We ran HSEsol on LaY2Ni4Zn2 in C2/m, monoclinic and found that its computed electronic band gap is 0.00 eV.
We ran HSEsol on the (100) surface of V2IrTe6 in C2/m (9.6 Å film) and found that its computed electronic band gap is 0.00 eV.
We ran GAM on Ca2Ag in P-62m, hexagonal and found that its computed electronic band gap is 0.00 eV.
When TiPt5 (100) in Cmmm, orthorhombic (5.8-Å-thick slab) is calculated with HISS, the computed electronic band gap is 0.00 eV.
We ran GGA-PBEsol on MnBe5Te6 in Cm, monoclinic and found that its computed electronic band gap is 0.71 eV.
We ran PBEsol+DMFT on MnAu4Ag (110) in P4/mmm, tetragonal (9.5-Å-thick slab) (remark: not the ground state) and found that its computed electronic band gap is 0.00 eV.
We ran r²SCAN on a (001) thin film of YZn3 (approximately 10 Å thick, with Li on the outermost Zn sites) and found that its computed electronic band gap is 0.00 eV.
When LaIrGe2Si in I4mm, tetragonal is calculated with vdW-DF2, the computed electronic band gap is 0.00 eV.
We ran r2SCAN+SOC on YZrP2 (10-10) in R-3m, rhombohedral (11.0-Å-thick slab) and found that its computed electronic band gap is 0.00 eV.
When an isolated sheet of As2O3 in C2, monoclinic (2-layer-thick film) is calculated with HSE06+D3, the computed electronic band gap is 5.00 eV. Measurements on bulk As2O3 (monoclinic, P21/c) find a band gap of 4.0 eV.
When Nb2VSe4 (010) in C2/m, monoclinic (5.2-Å-thick slab) is calculated with PBEsol+DMFT (remark: not the ground state), the computed electronic band gap is 0.00 eV.
When the (001) surface of CaGa2Al in Pnma (5.6 Å film) is calculated with GGA-PBEsol, the computed electronic band gap is 0.00 eV.
We ran HSE06+D3(BJ) on ordered PtS0.5Se1.5 in P21/m, monoclinic and found that its computed electronic band gap is 0.27 eV.
We ran HSE on the (010) surface of BaV2O6 in C2/m (7.5 Å film) and found that its computed electronic band gap is 4.58 eV.
When the (010) surface of AgCu9 in C2/m (5.4 Å film) is calculated with HISS, the computed electronic band gap is 0.00 eV.
We ran GGA-PBEsol on Au3Ag4 (010) in Immm, orthorhombic (4.1-Å-thick slab) and found that its computed electronic band gap is 0.00 eV.
We ran HSE on the (100) surface of MgZn2S2Te in Imm2 (8.0 Å film) and found that its computed electronic band gap is 2.64 eV.
We ran HSE on Ca2YZn3 (110) in P4/mmm, tetragonal (10.1-Å-thick slab) and found that its computed electronic band gap is 0.00 eV.
We ran HSE on RbNaLiAsCl6 in R3, rhombohedral and found that its computed electronic band gap is 4.61 eV.
When Mn5Fe2Ni3 (110) in P4/mmm, tetragonal (4.0-Å-thick slab) is calculated with r²SCAN, the computed electronic band gap is 0.00 eV.
When AgPbI3 in Cmc21 is calculated with HSE06+D3(BJ), the computed electronic band gap is 3.13 eV.
When a (001) film of Pt2NiCu3 (about 11 Å thick (on the ordered crystal's own axes), with Fe for the outermost Cu) is calculated with PBEsol+DMFT, the computed electronic band gap is 0.00 eV.
We ran optPBE-vdW on NbMo2 in I4/mmm, tetragonal and found that its computed electronic band gap is 0.00 eV.
When RbLi2YCl6 (11-20) in R-3, rhombohedral (6.5-Å-thick slab) is calculated with HISS, the computed electronic band gap is 6.80 eV.
We ran HSE on TiNbAl in P63/mmc and found that its computed electronic band gap is 0.00 eV.
We ran HSE on TaW2Mo4 (010) in Cm, monoclinic (4.7-Å-thick slab) and found that its computed electronic band gap is 0.00 eV.
When Y3RhAl3Sn2 (10-10) in P-62m, hexagonal (18.6-Å-thick slab) is calculated with r2SCAN+SOC, the computed electronic band gap is 0.00 eV.
When HfMoSi4 (110) in P4/mmm, tetragonal (6.8-Å-thick slab) is calculated with HSE, the computed electronic band gap is 0.00 eV.
When GdPd2Si in Pnma, orthorhombic is calculated with HISS, the computed electronic band gap is 0.00 eV.
We ran r²SCAN on Sr2PtIn6 (0001) in P-3m1, trigonal (12.6-Å-thick slab) and found that its computed electronic band gap is 0.00 eV.
When Ba2SnBi2 (100) in P4/mbm, tetragonal (16.8-Å-thick slab) is calculated with HSE, the computed electronic band gap is 0.00 eV.
We ran HSE on Co3Pt4Ni in I4/mmm, tetragonal and found that its computed electronic band gap is 0.00 eV.